{"formula": "Ge(100) slab with F surface coverage of 6.3 atoms per square nanometre, built from the bare p(2×2) surface with buckled dimers", "case": "reaction F(g) → F(surface), surface area of 1.28 nm² per cell", "xc": "r2SCAN+rVV10", "remark": "this method missed its lab check on metals", "mean reaction energy (from zero up to this coverage) [eV]": -4.61}
{"formula": "(0001) surface of β-Si₃N₄ bearing 6.0 NH₂ and 6.0 NH per nm², after 0.7 NH₂ per nm² were replaced by Br", "case": "reaction NH2(surface) + 1/2 Br2(g) → Br(surface) + 1/2 N2(g) + H2(g), surface area of 1.50 nm² per cell", "xc": "rev-vdW-DF2//r2SCAN+rVV10", "remark": "not checked against measurements", "mean reaction energy (from zero up to this coverage) [eV]": 0.01}
{"formula": "OH-covered am-Al₂O₃ in a rearranged geometry, with 5.4 × 10¹⁴ OH/cm² replaced by F", "case": "reaction OH(surface) + 1/2 F2(g) → F(surface) + 1/2 O2(g) + 1/2 H2(g), surface area of 1.11 nm² per cell", "xc": "rev-vdW-DF2//r2SCAN+rVV10", "remark": "not checked against measurements; a rebuilt layer, which a real surface needn't reach; one patch of a glass that a learned potential made", "mean reaction energy (from zero up to this coverage) [eV]": -0.65}
{"formula": "bare InP(110) following chlorine adsorption, 2.7 × 10¹⁴ cm⁻² Cl added", "case": "reaction HCl(g) → Cl(surface) + 1/2 H2(g), surface area of 1.47 nm² per cell", "xc": "HSE06//r2SCAN+rVV10", "remark": "r2SCAN+rVV10 missed its lab check on metals; a rebuilt layer, which a real surface needn't reach", "mean reaction energy (from zero up to this coverage) [eV]": -0.65}
{"formula": "α-quartz SiO2(0001) with 9.7 geminal silanols per nm², after adsorbing 2.8 HCl per nm²", "case": "reaction HCl(g) → HCl(surface, split or whole), 1.44 nm² cell", "xc": "RPBE//r2SCAN+rVV10", "remark": "not checked against measurements", "mean reaction energy (from zero up to this coverage) [eV]": -0.01, "mean reaction energy (from 1.4 per nm² up to this coverage) [eV]": -0.01}
{"formula": "initially bare monoclinic HfO2(-111), after replacing 5.3 O per nm² by S", "case": "reaction O(surface) + 1/2 S2(g) → S(surface) + 1/2 O2(g), 1.31 nm² cell", "xc": "rev-vdW-DF2//r2SCAN+rVV10", "remark": "not checked against measurements", "mean reaction energy (from zero up to this coverage) [eV]": 1.85}
{"formula": "iridium (111) surface, bare before adsorption, with 7.9 × 10¹⁴ I atoms/cm² adsorbed", "case": "reaction 1/2 I2(g) → I(surface), surface area of 0.76 nm² per cell", "xc": "r2SCAN+rVV10", "remark": "this method missed its lab check", "mean reaction energy (from zero up to this coverage) [eV]": -1.50, "mean reaction energy (from 5.2 per nm² up to this coverage) [eV]": -0.24}
{"formula": "surface formed by adsorbing HF on bare rutile TiO₂(110) at an areal density of 3.5 nm⁻²", "case": "reaction HF(g) → HF(surface, split or whole), surface area of 1.15 nm² per cell", "xc": "r2SCAN+rVV10", "remark": "not checked against measurements; a rebuilt layer, which a real surface needn't reach; sensitive to the slab's thickness", "mean reaction energy (from zero up to this coverage) [eV]": -1.63, "mean reaction energy (from 2.6 per nm² up to this coverage) [eV]": -1.55}
{"formula": "initially bare Si0.5Ge0.5(100), with buckled dimers (p(2×2)), after adsorbing 4.9 F per nm²", "case": "reaction F(g) → F(surface), surface area of 1.23 nm² per cell", "xc": "r2SCAN+rVV10", "remark": "this method missed its lab check on metals; a rebuilt layer, which a real surface needn't reach; one random arrangement of the alloy", "mean reaction energy (from zero up to this coverage) [eV]": -5.35}
{"formula": "copper (100) surface, bare before adsorption, with 3.9 × 10¹⁴ Cl atoms/cm² adsorbed", "case": "reaction 1/2 Cl2(g) → Cl(surface), surface area of 1.01 nm² per cell", "xc": "r2SCAN+rVV10", "remark": "this method missed its lab check", "mean reaction energy (from zero up to this coverage) [eV]": -2.50, "mean reaction energy (from 1.0 per nm² up to this coverage) [eV]": -2.50}
{"formula": "surface-hydroxylated m-ZrO₂(1̄11) having 4.5 bridging hydroxyls (OH) per nm² and then taking up 6.0 HCl/nm²", "case": "reaction HCl(g) → HCl(surface, split or whole), surface area of 1.33 nm² per cell", "xc": "RPBE//r2SCAN+rVV10", "remark": "not checked against measurements; a rebuilt layer, which a real surface needn't reach", "mean reaction energy (from zero up to this coverage) [eV]": -0.66, "mean reaction energy (from 4.5 per nm² up to this coverage) [eV]": -0.03}
{"formula": "Si(100)-(2×1), with one H on each dimer atom, after replacing 0.8 H per nm² by Br", "case": "reaction H(surface) + HBr(g) → Br(surface) + H2(g), 1.18 nm² cell", "xc": "rev-vdW-DF2//r2SCAN+rVV10", "remark": "r2SCAN+rVV10 missed its lab check on metals", "mean reaction energy (from zero up to this coverage) [eV]": -0.92}
{"formula": "hydroxylated β-Ga2O3(010), with 5.8 terminal OH and 5.8 bridging OH per nm², after replacing 8.7 OH per nm² by Br", "case": "reaction OH(surface) + 1/2 Br2(g) → Br(surface) + 1/2 O2(g) + 1/2 H2(g), 1.37 nm² cell", "xc": "rev-vdW-DF2//r2SCAN+rVV10", "remark": "not checked against measurements; a rebuilt layer, which a real surface needn't reach", "mean reaction energy (from zero up to this coverage) [eV]": 1.75}
{"formula": "OH-covered am-InGaZnO₄ in a rearranged geometry, with 1.7 × 10¹⁴ OH/cm² replaced by Br", "case": "reaction OH(surface) + HBr(g) → Br(surface) + H2O(g), surface area of 1.16 nm² per cell", "xc": "r2SCAN+rVV10", "remark": "not checked against measurements; one patch of a glass that a learned potential made", "mean reaction energy (from zero up to this coverage) [eV]": -0.95, "mean reaction energy (from 0.9 per nm² up to this coverage) [eV]": -0.83}
{"formula": "nickel (100) surface, bare before adsorption, with 4.2 × 10¹⁴ H atoms/cm² adsorbed", "case": "reaction H(g) → H(surface), surface area of 0.96 nm² per cell", "xc": "r2SCAN+rVV10", "remark": "this method missed its lab check; a rebuilt layer, which a real surface needn't reach", "mean reaction energy (from zero up to this coverage) [eV]": -2.96}
{"formula": "GaN (0001) face bearing NH₃ on one in four first-layer Ga atoms and NH₂ on all the others, once F has displaced 2.9 NH₂/nm²", "case": "reaction NH2(surface) + 1/2 F2(g) → F(surface) + 1/2 N2(g) + H2(g), surface area of 1.05 nm² per cell", "xc": "RPBE//r2SCAN+rVV10", "remark": "not checked against measurements; the polar slab has an unscreened field", "mean reaction energy (from zero up to this coverage) [eV]": -3.27}
{"formula": "molybdenum (110) surface, bare before adsorption, with 14.3 × 10¹⁴ Br atoms/cm² adsorbed", "case": "reaction 1/2 Br2(g) → Br(surface), surface area of 0.84 nm² per cell", "xc": "RPBE//r2SCAN+rVV10", "remark": "r2SCAN+rVV10 missed its lab check; a rebuilt layer, which a real surface needn't reach", "mean reaction energy (from zero up to this coverage) [eV]": -1.10, "mean reaction energy (from 10.7 per nm² up to this coverage) [eV]": -0.28}
{"formula": "platinum (111) surface, bare before adsorption, with 15.0 × 10¹⁴ Cl atoms/cm² adsorbed", "case": "reaction HCl(g) → Cl(surface) + 1/2 H2(g), surface area of 0.80 nm² per cell", "xc": "rev-vdW-DF2//r2SCAN+rVV10", "remark": "r2SCAN+rVV10 missed its lab check; a rebuilt layer, which a real surface needn't reach; r2SCAN+rVV10's magnetism here may be an artefact", "mean reaction energy (from zero up to this coverage) [eV]": -0.14}
{"formula": "initially bare Rh(100), after adsorbing 3.5 O per nm²", "case": "reaction O(g) → O(surface), 1.15 nm² cell", "xc": "RPBE//r2SCAN+rVV10", "remark": "r2SCAN+rVV10 missed its lab check", "mean reaction energy (from zero up to this coverage) [eV]": -4.59}
{"formula": "initially bare bixbyite In2O3(111), after adsorbing 0.6 HF per nm²", "case": "reaction HF(g) → HF(surface, split or whole), 1.78 nm² cell", "xc": "r2SCAN+rVV10", "remark": "not checked against measurements", "mean reaction energy (from zero up to this coverage) [eV]": -2.17}
{"formula": "O-substituted monolayer MoS₂ with 8.6 S atoms per nm² replaced", "case": "reaction S(surface) + 1/2 O2(g) → O(surface) + 1/2 S2(g), surface area of 1.40 nm² per cell", "xc": "HSE06//r2SCAN+rVV10", "remark": "not checked against measurements", "mean reaction energy (from zero up to this coverage) [eV]": -0.07}
{"formula": "ruthenium (0001) surface, bare before adsorption, with 1.3 × 10¹⁴ S atoms/cm² adsorbed", "case": "reaction S(g) → S(surface), surface area of 0.76 nm² per cell", "xc": "RPBE//r2SCAN+rVV10", "remark": "r2SCAN+rVV10 missed its lab check", "mean reaction energy (from zero up to this coverage) [eV]": -5.27}
{"formula": "initially bare Al(100), after adsorbing 0.8 F per nm²", "case": "reaction HF(g) → F(surface) + 1/2 H2(g), 1.27 nm² cell", "xc": "r2SCAN+rVV10", "remark": "this method missed its lab check", "mean reaction energy (from zero up to this coverage) [eV]": -1.57}
{"formula": "initially bare wurtzite ZnO(10-10), after replacing 8.9 O per nm² by 2 F each", "case": "reaction O(surface) + 2 HF(g) → 2 F(surface) + H2O(g), 1.34 nm² cell", "xc": "rev-vdW-DF2//r2SCAN+rVV10", "remark": "not checked against measurements", "mean reaction energy (from zero up to this coverage) [eV]": -1.27, "mean reaction energy (from 6.0 per nm² up to this coverage) [eV]": -0.82}
{"formula": "AlN(101̄0) from a bare start, with 1.1 N per nm² substituted, each by 3 Br", "case": "reaction N(surface) + 3 HBr(g) → 3 Br(surface) + NH3(g), surface area of 0.93 nm² per cell", "xc": "rev-vdW-DF2//r2SCAN+rVV10", "remark": "not checked against measurements", "mean reaction energy (from zero up to this coverage) [eV]": -4.74}
{"formula": "tungsten (110) surface, bare before adsorption, with 3.5 × 10¹⁴ H atoms/cm² adsorbed", "case": "reaction 1/2 H2(g) → H(surface), surface area of 0.85 nm² per cell", "xc": "RPBE//r2SCAN+rVV10", "remark": "r2SCAN+rVV10 missed its lab check", "mean reaction energy (from zero up to this coverage) [eV]": -0.62, "mean reaction energy (from 1.2 per nm² up to this coverage) [eV]": -0.63}
{"formula": "initially bare RuAl(110), after adsorbing 12.0 F per nm²", "case": "reaction HF(g) → F(surface) + 1/2 H2(g), 1.00 nm² cell", "xc": "r2SCAN+rVV10", "remark": "this method missed its lab check; a rebuilt layer, which a real surface needn't reach; r2SCAN+rVV10's magnetism here may be an artefact", "mean reaction energy (from zero up to this coverage) [eV]": -1.50}
{"formula": "bare NiAl(110) following bromine adsorption, 1.1 × 10¹⁴ cm⁻² Br added", "case": "reaction Br(g) → Br(surface), surface area of 0.92 nm² per cell", "xc": "rev-vdW-DF2//r2SCAN+rVV10", "remark": "r2SCAN+rVV10 missed its lab check", "mean reaction energy (from zero up to this coverage) [eV]": -2.92}